r2SCAN+rVV10 predicts that indium sulphide (In<sub>2</sub>S<sub>3</sub>) (P6<sub>1</sub>) has an In root mean square displacement (1D RMSD) at 0 K of 0.044 Å and a S root mean square displacement (1D RMSD) at 0 K of 0.055 Å. DFT-r2SCAN gives MnCu<sub>3</sub>Se<sub>4</sub> (I-42m) a Cu root mean square displacement (1D RMSD) at 0 K of 0.053 Å, a Mn root mean square displacement (1D RMSD) at 0 K of 0.052 Å and a Se root mean square displacement (1D RMSD) at 0 K of 0.047 Å. DFT-r2SCAN gives Gd<sub>2</sub>CF<sub>2</sub> (P-3m1) a Gd root mean square displacement (1D RMSD) at 0 K of 0.031 Å, a C root mean square displacement (1D RMSD) at 0 K of 0.061 Å and a F root mean square displacement (1D RMSD) at 0 K of 0.060 Å. r2SCAN+rVV10 gives CdCu<sub>2</sub>GeTe<sub>2</sub>Se<sub>2</sub> (Fmm2) a Cu root mean square displacement (1D RMSD) at 0 K of 0.054 Å, a Cd root mean square displacement (1D RMSD) at 0 K of 0.047 Å, a Ge root mean square displacement (1D RMSD) at 0 K of 0.042 Å, a Te root mean square displacement (1D RMSD) at 0 K of 0.040 Å and a Se root mean square displacement (1D RMSD) at 0 K of 0.044 Å. DFT-r2SCAN predicts that ordered Mg<sub>0.5</sub>Zn<sub>0.5</sub>S (Cm) has a Mg root mean square displacement (1D RMSD) at 0 K of 0.059 Å, a Zn root mean square displacement (1D RMSD) at 0 K of 0.048 Å and a S root mean square displacement (1D RMSD) at 0 K of 0.052 Å. r2SCAN+U predicts that TiMnBi<sub>2</sub>O<sub>6</sub> (R3) has a Bi root mean square displacement (1D RMSD) at 0 K of 0.033 Å, a Mn root mean square displacement (1D RMSD) at 0 K of 0.044 Å, a Ti root mean square displacement (1D RMSD) at 0 K of 0.040 Å and an O root mean square displacement (1D RMSD) at 0 K of 0.060 Å. r2SCAN+rVV10 predicts that MnZnTeSe (R3m) has a Zn root mean square displacement (1D RMSD) at 0 K of 0.050 Å, a Mn root mean square displacement (1D RMSD) at 0 K of 0.052 Å, a Te root mean square displacement (1D RMSD) at 0 K of 0.041 Å and a Se root mean square displacement (1D RMSD) at 0 K of 0.046 Å. DFT-r2SCAN predicts that CuYPbS<sub>3</sub> (Pnma) has a Pb root mean square displacement (1D RMSD) at 0 K of 0.046 Å, an Y root mean square displacement (1D RMSD) at 0 K of 0.040 Å, a Cu root mean square displacement (1D RMSD) at 0 K of 0.052 Å and a S root mean square displacement (1D RMSD) at 0 K of 0.052 Å. r2SCAN+U predicts that MnInVF6 (C2) has a Mn root mean square displacement (1D RMSD) at 0 K of 0.052 Å, an In root mean square displacement (1D RMSD) at 0 K of 0.057 Å, a V root mean square displacement (1D RMSD) at 0 K of 0.048 Å and a F root mean square displacement (1D RMSD) at 0 K of 0.075 Å. r2SCAN+rVV10 predicts that ordered Mg<sub>0.2</sub>Cd<sub>0.8</sub>S (I-4) has a Mg root mean square displacement (1D RMSD) at 0 K of 0.060 Å, a Cd root mean square displacement (1D RMSD) at 0 K of 0.047 Å and a S root mean square displacement (1D RMSD) at 0 K of 0.054 Å. r2SCAN+rVV10 gives SnSr<sub>2</sub>S<sub>4</sub> (Ama2) a Sr root mean square displacement (1D RMSD) at 0 K of 0.050 Å, a Sn root mean square displacement (1D RMSD) at 0 K of 0.039 Å and a S root mean square displacement (1D RMSD) at 0 K of 0.056 Å. DFT-r2SCAN gives Ru<sub>4</sub>TiBa<sub>10</sub>O<sub>20</sub> (Fmm2) a Ba root mean square displacement (1D RMSD) at 0 K of 0.035 Å, a Ti root mean square displacement (1D RMSD) at 0 K of 0.039 Å, a Ru root mean square displacement (1D RMSD) at 0 K of 0.030 Å and an O root mean square displacement (1D RMSD) at 0 K of 0.060 Å. DFT-r2SCAN gives Al<sub>2</sub>CaAs<sub>2</sub>O<sub>7</sub> (R32) a Ca root mean square displacement (1D RMSD) at 0 K of 0.051 Å, an Al root mean square displacement (1D RMSD) at 0 K of 0.046 Å, an As root mean square displacement (1D RMSD) at 0 K of 0.040 Å and an O root mean square displacement (1D RMSD) at 0 K of 0.061 Å. DFT-r2SCAN predicts that Ga<sub>2</sub>MnSe<sub>2</sub>S<sub>2</sub> (P1) has a Mn root mean square displacement (1D RMSD) at 0 K of 0.051 Å, a Ga root mean square displacement (1D RMSD) at 0 K of 0.045 Å, a Se root mean square displacement (1D RMSD) at 0 K of 0.044 Å and a S root mean square displacement (1D RMSD) at 0 K of 0.053 Å. DFT-r2SCAN predicts that Ho(CH3ON)2(HCO2)3 (C2) has a N root mean square displacement (1D RMSD) at 0 K of 0.082 Å, a H root mean square displacement (1D RMSD) at 0 K of 0.158 Å, a Ho root mean square displacement (1D RMSD) at 0 K of 0.034 Å, a C root mean square displacement (1D RMSD) at 0 K of 0.070 Å and an O root mean square displacement (1D RMSD) at 0 K of 0.072 Å. r2SCAN+rVV10 predicts that Mg3Se2S (Cc) has a Mg root mean square displacement (1D RMSD) at 0 K of 0.060 Å, a Se root mean square displacement (1D RMSD) at 0 K of 0.046 Å and a S root mean square displacement (1D RMSD) at 0 K of 0.055 Å. DFT-r2SCAN gives AuGeSiP<sub>3</sub> (Cm) an Au root mean square displacement (1D RMSD) at 0 K of 0.039 Å, a Ge root mean square displacement (1D RMSD) at 0 K of 0.041 Å, a Si root mean square displacement (1D RMSD) at 0 K of 0.049 Å and a P root mean square displacement (1D RMSD) at 0 K of 0.048 Å. DFT-r2SCAN gives BaGeB<sub>2</sub>S<sub>6</sub> (P1) a Ba root mean square displacement (1D RMSD) at 0 K of 0.043 Å, a Ge root mean square displacement (1D RMSD) at 0 K of 0.040 Å, a B root mean square displacement (1D RMSD) at 0 K of 0.059 Å and a S root mean square displacement (1D RMSD) at 0 K of 0.050 Å. r2SCAN+rVV10 gives Ga<sub>2</sub>NiSe<sub>4</sub> (P-3m1) a Ni root mean square displacement (1D RMSD) at 0 K of 0.046 Å, a Ga root mean square displacement (1D RMSD) at 0 K of 0.043 Å and a Se root mean square displacement (1D RMSD) at 0 K of 0.042 Å. r2SCAN+rVV10 predicts that SnHgRb<sub>2</sub>Te<sub>4</sub> (I-42m) has a Rb root mean square displacement (1D RMSD) at 0 K of 0.055 Å, a Hg root mean square displacement (1D RMSD) at 0 K of 0.047 Å, a Sn root mean square displacement (1D RMSD) at 0 K of 0.042 Å and a Te root mean square displacement (1D RMSD) at 0 K of 0.044 Å. DFT-r2SCAN predicts that Au<sub>2</sub>SrF<sub>8</sub> (I-4) has a Sr root mean square displacement (1D RMSD) at 0 K of 0.046 Å, an Au root mean square displacement (1D RMSD) at 0 K of 0.037 Å and a F root mean square displacement (1D RMSD) at 0 K of 0.072 Å. DFT-r2SCAN gives BaBiAsO6 (P312) a Ba root mean square displacement (1D RMSD) at 0 K of 0.039 Å, a Bi root mean square displacement (1D RMSD) at 0 K of 0.029 Å, an As root mean square displacement (1D RMSD) at 0 K of 0.035 Å and an O root mean square displacement (1D RMSD) at 0 K of 0.058 Å. DFT-r2SCAN gives NaInGe2O6 (C2/c) a Na root mean square displacement (1D RMSD) at 0 K of 0.071 Å, an In root mean square displacement (1D RMSD) at 0 K of 0.033 Å, a Ge root mean square displacement (1D RMSD) at 0 K of 0.036 Å and an O root mean square displacement (1D RMSD) at 0 K of 0.058 Å. r2SCAN+rVV10 gives CrCu<sub>2</sub>Se<sub>4</sub> (I-42m) a Cu root mean square displacement (1D RMSD) at 0 K of 0.049 Å, a Cr root mean square displacement (1D RMSD) at 0 K of 0.040 Å and a Se root mean square displacement (1D RMSD) at 0 K of 0.045 Å.